Computed values

compound  space group  system  theory  remark  result
an S vacancy near the interface of amorphous SiO2 on monolayer MoS2  -  1.5 Å into the monolayer MoS2 from interface 1, at a site bonded to 3 Mo  TASK  one site in one model; one charge is only metastable; the same calculation in HSE06 missed its lab check  thermodynamic charge transition level ε(+1/0) relative to the valence band maximum of monolayer MoS$_{2}$ -0.15 eV
TiSi  Pnma  Pt on Si's site  RPBE on r²SCAN geometries  not checked against measurements  Pt impurity formation energy, referenced to bulk Pt and bulk Si 0.34 eV
monoclinic ZrO$_{2}$($\bar{1}$11), initially bare, with O replaced by 2 Cl at 3.0 per nm²  -  recoil ejection of Zr from the surface, kick along the outward normal to the Zr atom, which has 4 Zr-O and 2 Zr-Cl bonds to the surface and lies 2.35 Å below the highest atom, 1.33 nm² cell at 0 K, one trajectory after a recoil of 20.5 eV, the departing fragment being the kicked atoms with any ligands that hung on them, less any that have broken away  r²SCAN molecular dynamics  may be off, as the trajectory didn't conserve energy well  rise of the departing fragment at 112.32 fs 3.51 Å; rise of the departing fragment at 172.08 fs 4.02 Å; rise of the departing fragment at 208.84 fs 4.52 Å; rise of the departing fragment at 244.15 fs 5.03 Å; rise of the departing fragment at 285.1 fs 5.52 Å
a single Pt adatom at a B step (with a triangular microfacet) of Hf(0001)  -  -  GGA-PBEsol  -  adatom energy at the step bottom relative to the terrace -0.418 eV
short-circuited Pt(110)/HfO$_{2}$(001)/Pt(110) capacitor with a monoclinic (P21/c) film  -  8 cation planes thick, clamped to the polar phase's lattice, twofold axis a along the polar phase's long axis, fcc Pt strained to fit the film, abrupt single-domain model, at the wider of its two interfaces  r²SCAN+rVV10  not checked against measurements; the electrode is strained by up to 6.2%; an electrode reconstructed  2D density of O(film)···Pt(electrode) close contacts 7.6 per nm²; minimum distance between O in the film and Pt in the electrode 2.06 Å; avg. contact length, film O to electrode Pt 2.13 Å; 2D density of Hf(film)···Pt(electrode) close contacts 19.1 per nm²; minimum distance between Hf in the film and Pt in the electrode 2.66 Å; avg. contact length, film Hf to electrode Pt 3.19 Å
the first transition state in the aqueous cleavage of the Si-H bond of Si(SiH3)2F-H (a cluster model of silicon) by water (helped by H3PO4)  -  3 further explicit waters, etchant at 1 mol/L, associative path; at this point: Si-O forms  ωB97M-V/SMD//B3LYP-D4  -  Wiberg bond index of the Si–H bond to the leaving group 0.80; IAO-derived charge of the silicon center 0.81 e; IAO charge q(H) of the leaving atom -0.23 e; forming-bond Si–O Wiberg index 0.38
V_O + S near the interface of a-HfO$_{2}$ on a-In$_{2}$O$_{3}$  -  6.5 Å into the amorphous In2O3 from interface 1  HSE  one site in one model; a metastable level; the glass itself may hold the carrier; this method missed its lab check  thermodynamic transition level ε(+1/0) relative to the valence band maximum of amorphous In$_{2}$O$_{3}$ 0.84 eV
dissociation of adsorbed (CH₃)₂NNH₂ into adsorbed CH₃N(CH₂)NH₂ and H on F-precovered Mo(110) (10.7 F atoms per nm²)  -  1.12 nm² cell  harmonic transition-state theory on r²SCAN+rVV10//rev-vdW-DF2  the same calculation in rev-vdW-DF2 missed its lab check on clean surfaces' barriers; the layer rearranges into a higher form than its reference, and a lower one may exist; the layer has a lower arrangement that the search missed; the barrier may be too high, as the path starts above the reactants' lowest state; may be too fast, as any rise to the separated fragments isn't counted  log10 k$_{fwd}$ (s⁻¹) at 200 °C 6.4; log10 k$_{fwd}$ (s⁻¹) at 300 °C 7.5; log10 k$_{fwd}$ (s⁻¹) at 400 °C 8.4
silicon-rich hydrogenated amorphous silicon nitride (SiN:H) with 13% H (modelled as Si52N56H16)  -  reaction Si-N + HBr → Si-Br + H-N of one molecule with one Si-N bond, mean over 3 typical bonds  r²SCAN+rVV10  this method missed its lab check on reaction energies; the glass is a bond-switching model; many such bonds gave no path; at some sites the attacked bond doesn't fully break  reaction energy ΔE referenced to the isolated molecule and the bare glass, negative if favorable 0.14 eV
amorphous indium zinc oxide with an atomic In:Zn ratio of 1:1  -  Zn atom (bonded to 4 O; 3.89 Å from the defect) at an O vacancy (charge +2; the missing O was bonded to 2 In and 2 Zn; nearest metals Zn at 2.1 Å, Zn at 2.2 Å, In at 2.3 Å, In at 2.8 Å and In at 3.3 Å)  LAK on r²SCAN geometries  such values missed their lab check; a learned potential made the glass  ⁶⁷Zn quadrupole coupling C_Q (eQV_zz/h) 27.7 MHz
β-Ga$_{2}$O$_{3}$  -  Ga-site Os, charge +2, spin 3/2, on the Ga site with 6 O at a mean 2.00 Å, about Cs symmetry, nucleus: O with 2 Ga at 1.89 Å and 1 Os at 1.94 Å, 1.94 Å from the atom with the most spin  HSE  -  a$_{iso}$(¹⁷O) -3.54 MHz; uniaxial hyperfine constant b of the oxygen-17 nucleus (A∥ = a + 2b) -5.09 MHz; ¹⁷O NQCC 6.04 MHz; EFG asymmetry parameter η 0.46; local spin population from Voronoi analysis 0.145 electrons; site-projected net spin of s character (PAW sphere) 0.002 electrons
amorphous InGaZnO$_{4}$ generated with a cooling rate of 3 K/ps  -  O atom (bonded to 1 In, 1 Ga and 1 Zn; 2.49 Å from the defect) at interstitial H (charge -1; as H on metal; nearest metals In at 1.8 Å, Zn at 2.5 Å, Ga at 2.9 Å, In at 3.1 Å and Ga at 3.1 Å)  HSE06 on r²SCAN geometries  such values missed their lab check; a learned potential made the glass; usually not the lowest form at this charge; includes a lasting rearrangement of the glass  C_Q (e²qQ/h) of ¹⁷O 4.91 MHz
reaction of Si(OH)(CH$_{3}$)(OSiH$_{3}$)$_{2}$ with NH$_{2}$OH in water to give CH$_{4}$ and Si(OH)(ONH$_{2}$)(OSiH$_{3}$)$_{2}$  -  undissociated molecules at 1 mol/L in pure water, no explicit solvent  ωB97M-V/SMD//B3LYP-D4  checked against only a few measurements  change in Gibbs energy on reaction at 25 °C -84.2 kJ/mol; electronic energy change of the reaction -91.5 kJ/mol
α-cristobalite SiO$_{2}$(101) with 4.9 single Si-OH groups per nm²  -  reaction O-WCl4* + Si2H6 → O-WHCl3* + SiH2(SiH3)Cl (ligand swap with a co-reactant; following O-H* + WCl5 → O-WCl4* + HCl; the grafted W is bonded to one O and one OH of the surface), 1.63 nm² cell  HSE06-D3(BJ)//r²SCAN+rVV10 with a ωB97M-V cluster correction  not checked against measurements; the reference surface relaxed to a lower form  adsorption energy before reaction (negative if bound) -0.44 eV; energy change on going from the separated reactants to the separated products 0.23 eV; energy change from separated reactants to products still adsorbed on the surface -0.38 eV; E$_{des}$ of the gaseous product 0.61 eV
ZrO$_{2}$:(Ge,Ce) in the polar Pca2₁ phase, on 3.12% and 3.12% of cation sites respectively  -  stress-free, one quasi-random Zr30GeCeO64 cell  GGA-PBEsol  -  tr(ε^S)/3 (static, relative) 27.3; low-frequency dielectric constant along [100], the long axis, at constant strain 22.7; static dielectric constant along b at fixed strain 29.5; static dielectric tensor component ε$_{33}$ at fixed strain, with 3 along the polar axis c 29.6
wurtzite-type GaN with calcium substituted on 16.7% and zirconium on 16.7% of the cation sites  -  (0001) film at -2% biaxial strain, one quasi-random Ga32Ca8Zr8N48 cell  r²SCAN  not checked against measurements  square of the thickness-mode electromechanical coupling factor k$_{t}$ 2.2 %
uncharged 180° domain wall in an SnS-type monolayer of Ge2SSe (Ge and S above, Ge and Se below)  -  started between two rows, two walls per 10 cells  DFT-LDA  not checked against measurements; the wall may be at a saddle, and functionals differ widely  wall line energy γ$_{DW}$ (negative values indicate a preference for stripes) 46.08 meV/Å; domain-wall width estimated from the steepest between-row gradient 6.5 Å; maximum polar displacement within a domain as a fraction of the single-domain value 0.97
interstitial hydrogen in amorphous indium niobium oxide (In:Nb = 5:1)  -  mean over sites  HSE06 + transition-state theory with r²SCAN prefactors  a learned potential made the glass; not checked against measurements  log10 of the intersite proton jump rate in Hz at 100 °C, lowest-barrier hop between O sites, charge state +1 5.2; log10 of the intersite proton jump rate in Hz at 250 °C, lowest-barrier hop between O sites, charge state +1 7.4; log10 of the intersite proton jump rate in Hz at 400 °C, lowest-barrier hop between O sites, charge state +1 8.6
diamond-cubic Ge  Fd$\bar{3}$m  B-P pair ($\mathrm{B_{Ge}}$–$\mathrm{P_{Ge}}$), at the measured lattice, charge 0, C3v symmetry, atom: the defect's P, with 1 B and 3 Ge as neighbours  r²SCAN  -  largest wavenumber from the one-atom partial Hessian (rest of the lattice frozen) 307 cm^-1; ν̃_E (intermediate-stiffness axis, all other atoms fixed) 307 cm^-1; lowest vibrational wavenumber from the single-atom partial Hessian (all other atoms frozen) 304 cm^-1
gaseous TiCl3(O2CH)  -  name: trichloro(formato)titanium  G0W0@ωB97X-D3(BJ)//ωB97X-D3(BJ)  not checked against measurements  BE of occupied level 13 (levels counted from the highest, degeneracies grouped) 18.3 eV; BE of occupied level 14 (levels counted from the highest, degeneracies grouped) 21.6 eV; BE of occupied level 15 (levels counted from the highest, degeneracies grouped) 24.9 eV; BE of occupied level 16 (levels counted from the highest, degeneracies grouped) 25.3 eV; BE of occupied level 17 (levels counted from the highest, degeneracies grouped) 31.7 eV; BE of occupied level 18 (levels counted from the highest, degeneracies grouped) 34.9 eV
4H-SiC  P63mc  N on C's site next to interstitial N, on the hexagonal site of C, net spin 1 μB at charge +1 and 0 μB at charge 0, in a metastable form at charge +1  HSE  -  (+1/0) level relative to the valence band maximum 0.26 eV; (+1/0) level's depth below the conduction band minimum 2.88 eV
reaction Ru(EtCp)2* → Ru(EtCp)* + (EtCp)* on Al/Ru-terminated RuAl(110)  -  -  harmonic transition-state theory on r²SCAN+rVV10//rev-vdW-DF2  the same calculation in rev-vdW-DF2 missed its lab check on barriers; the saddle is mainly another motion than the bond's breaking; the slab's lower magnetic state isn't used  log10 k$_{fwd}$ (s⁻¹) at 200 °C -6.8; log10 k$_{fwd}$ (s⁻¹) at 300 °C -3.3; log10 k$_{fwd}$ (s⁻¹) at 400 °C -0.8; log10 k$_{b}$ (s⁻¹ per site, unit coverages) at 300 °C -21.1; log₁₀ of the surface reaction probability per collision from the gas phase at 300 °C -8.0
amorphous indium gallium oxide with an atomic In:Ga ratio of 1:5  -  O atom (bonded to 1 In and 2 Ga; 3.02 Å from the defect) at interstitial H (charge -1; as H on metal; nearest metals Ga at 1.5 Å, Ga at 2.7 Å, Ga at 2.8 Å, Ga at 2.9 Å and Ga at 3.1 Å)  LAK on r²SCAN geometries  such values missed their lab check; a learned potential made the glass; usually not the lowest form at this charge  C_Q (e²qQ/h) of ¹⁷O 5.81 MHz
cubic O$_{3}$Sc$_{2}$  Ia$\bar{3}$  Mg-vacancy pair ($\mathrm{Mg_{Sc}}$–$\mathrm{V_{Sc}}$), in its lowest form at each charge  r²SCAN  the supercell may bias an open shell's anisotropy; not checked against measurements  lowest (most negative or least positive) strain derivative of the formation energy among defect orientations, (001) biaxial tension, charge state -1, Fermi level at the valence band maximum -67 meV/%; largest (most positive) strain derivative of the formation energy among defect orientations, (001) biaxial tension, charge state -1, Fermi level at the valence band maximum 38 meV/%; dE_f/dε for uniaxial stress ∥ [110] (ε > 0 in tension, q = -1, E$_{F}$ = E$_{VBM}$, min. over orientations) -66 meV/%; formation energy change per unit tensile strain under [110] uniaxial stress, highest value over orientations, q = -1, E$_{F}$ at the valence band maximum 95 meV/%
amorphous indium gallium oxide with an atomic In:Ga ratio of 3:1  -  In atom (bonded to 6 O; 3.69 Å from the defect) at interstitial H (charge +1; as a hydroxyl; nearest metals Ga at 2.5 Å, In at 2.5 Å, In at 2.6 Å, In at 2.6 Å and In at 3.1 Å)  LAK on r²SCAN geometries  such values missed their lab check, which had only other elements; a learned potential made the glass  C_Q(¹¹⁵In) 109 MHz
CH$_{3}$OH* → CH$_{2}$OH* + H* on Ru(0001) precovered with 2.9 PF$_{3}$/nm²  -  1.02 nm² cell  harmonic transition-state theory on rev-vdW-DF2  this method missed its lab check on clean surfaces' barriers  log10 k$_{fwd}$ (s⁻¹) at 200 °C 6.2; log10 k$_{fwd}$ (s⁻¹) at 300 °C 7.3; log10 k$_{fwd}$ (s⁻¹) at 400 °C 8.0; log10 k$_{b}$ (s⁻¹ per site, unit coverages) at 300 °C 6.0
Pt  Fm$\bar{3}$m  kink on the close-packed B-type step (triangular microfacet) on the (111) surface, unreconstructed, from the vicinal (9 11 5) surface with kinks 6.9 Å apart and terraces 8.0 Å wide  GGA-PBEsol  -  E$_{kink}$(unrelaxed) − E$_{kink}$(relaxed) -13 meV; additional missing neighbours per kink compared with the unkinked step (within 3.32 Å) 1
polar orthorhombic (Pca21) ZrO2 with In on 6.25% of the cation sites and compensating vacancies on 1.56% of the O sites  -  clamped to the polar phase's (111) plane at -2% biaxial strain, in its own lowest orientation, one quasi-random Zr30In2O63 cell  r²SCAN  not checked against measurements  min(a$_{pc}$, b$_{pc}$, c$_{pc}$) 5.055 Å; intermediate pseudo-cubic cell parameter 5.076 Å; largest of the three pseudocubic cell lengths 5.247 Å
Ga vacancy near the pseudomorphic Al$_{0.5}$Ga$_{0.5}$N/GaN(0001) interface  -  1.6 Å into the GaN from interface 2, the N face, (000-1), of GaN against Al0.5Ga0.5N, at a site bonded to 4 N  r²SCAN  one site in one model; one charge is only metastable; the defect moves or rebonds away from this site; a broken-symmetry spin state; the same calculation in HSE06 missed its lab check  Fermi level position above the GaN VBM where the stable charge state changes between +2 and +1 -0.14 eV
isolated slab with 6 metal-atom layers built from bulk ferroelectric Pca21 ZrO$_{2}$ in the (100) orientation  -  polar axis c, 1×2 cell, bare, doped with 2 Ga for Zr and 1 O vacancy per 51 Å² cell, dopants in the second cation layer  r²SCAN+rVV10  not checked against measurements; includes the doped film's leaving its phase  average ECN of Ga 3.95; mean gallium bond length ⟨d⟩ 1.860 Å; average Bader charge on the gallium atoms 1.92 e; closest Ga···Ga contact distance 4.81 Å; distance from the O vacancy to the nearest Ga atom 2.46 Å; bond-vector change averaged over bonds far from the dopants 0.39 Å
amorphous indium gallium oxide with an atomic In:Ga ratio of 2:1  -  O atom (bonded to 3 In and 1 Ga; to 2 In and 1 Ga without the defect; 3.05 Å from the defect) at an O vacancy holding two H (charge +2; as one H on metal and a hydroxyl; the missing O was bonded to 2 In and 2 Ga; nearest metals Ga at 1.8 Å, Ga at 1.9 Å, In at 2.7 Å, In at 3.2 Å and Ga at 3.5 Å)  r²SCAN  such values missed their lab check; a learned potential made the glass; includes a lasting rearrangement of the glass  C_Q (e²qQ/h) of ¹⁷O 3.49 MHz; EFG asymmetry parameter η 0.42
beta-Si3N4  P63/m  Ge on Si's site next to P on Si's site, net spin 1 μB at charge -2 and 0 μB at charge -3  HSE  it has rearranged away from the named sites; one charge is never the lowest (negative U); the pair isn't bound at some charges; such values missed their lab check  E(q = -2, R$_{eq}$ of q = -3) − E(q = -2, R$_{eq}$ of q = -2) 1.35 eV; Huang–Rhys factor for lattice relaxation after the charge-state change -3 → -2, evaluated in charge state -2 28; effective phonon energy at charge -2, -2/-3 configuration coordinate 44 meV; E(q = -3, R$_{eq}$ of q = -2) − E(q = -3, R$_{eq}$ of q = -3) 1.29 eV; Huang–Rhys factor for lattice relaxation after the charge-state change -2 → -3, evaluated in charge state -3 23; effective phonon energy at charge -3, -2/-3 configuration coordinate 51 meV